We ran GGA-PBEsol on SnO$_{2}$ (P4$_{2}$/nmc) (in the ZrO$_{2}$ lattice) and found that its lowest optical-branch frequency at the BZ center (negative for an imaginary mode) is -84.40 cm⁻¹.
We ran GGA-PBEsol on β-MoSi2 (P6222) and found that its lowest optical-branch frequency at the BZ center (negative for an imaginary mode) is 193.5 cm⁻¹.
We ran GGA-PBEsol on a sheet of In$_{2}$TeSe (+2% in-plane uniaxial strain perpendicular to the shortest lattice vector) and found that its lowest optical-branch frequency at the BZ center (negative for an imaginary mode) is 33.20 cm⁻¹.
We ran MACE-MPA-0 (machine-learned potential) on Ta2WN3 (P-62m) and found that its lowest optical-branch frequency at the BZ center (negative for an imaginary mode) is 54.41 cm⁻¹.
We ran PET-OMAD-S (machine-learned potential) on Al$_{3}$PAs$_{2}$ (Imm2) and found that its lowest optical-branch frequency at the BZ center (negative for an imaginary mode) is 86.84 cm⁻¹.
When Al$_{3}$ScN$_{4}$ (Pm-3m) is calculated with r²SCAN, the lowest optical-branch frequency at the BZ center (negative for an imaginary mode) is 260.8 cm⁻¹, the average high-frequency dielectric constant is 5.961, the n$_{avg}$ (long-wavelength limit, mean over directions) is 2.442 and the n$_{e}$ − n$_{o}$ is 0.000.
When TiBi$_{2}$ZnO$_{6}$ (R3) is calculated with MACE-MPA-0 (machine-learned potential), the lowest optical-branch frequency at the BZ center (negative for an imaginary mode) is 80.21 cm⁻¹.
We ran SevenNet-0 (machine-learned potential) on NiCoFe$_{2}$ (P-6m2) and found that its lowest optical-branch frequency at the BZ center (negative for an imaginary mode) is 79.52 cm⁻¹.